First-principles data

According to DFT (LDA), Ca-doped monoclinic ZrO2 (P21/c) with 3.12% of cation sites doped, charge-compensating O vacancies on 1.56% of O sites and uncompensated O vacancies on a further 3.12% (0 GPa, Zr31CaO61 quasirandom supercell, single configuration) (remark: not checked against measurements; only r2SCAN+rVV10 found the lowest electronic state) has a theoretical E_gap (counting any defect levels) of 0.13 eV.
According to HSE06 on r2SCAN+rVV10 geometries, antipolar orthorhombic (Pbca) Hf0.5Zr0.5O2 with Co on 3.12% of the cation sites and compensating vacancies on 1.56% of the O sites (stress-free, one quasi-random Zr16Hf15CoO63 cell) (remark: not checked against measurements) has a theoretical E_gap (counting any defect levels) of 4.42 eV.
According to HSE06 on r2SCAN+rVV10 geometries, polar orthorhombic (Pca21) Hf0.5Zr0.5O2 with Sc on 6.25% of the cation sites and compensating vacancies on 1.56% of the O sites (clamped to the polar phase's (001) plane at +1% biaxial strain, in its own lowest orientation, one quasi-random Hf15Zr15Sc2O63 cell) (remark: not checked against measurements) has a theoretical E_gap (counting any defect levels) of 5.04 eV.
According to DFT (r2SCAN), (Ca, Si) co-doped layered hexagonal GaN with 16.7% Ca and 16.7% Si on the cation sites, layers held flat (0 GPa, Ga32Ca8Si8N48 quasirandom supercell, single configuration) (remark: the same calculation in HSE06 missed its lab check) has a theoretical E_gap (counting any defect levels) of 1.59 eV.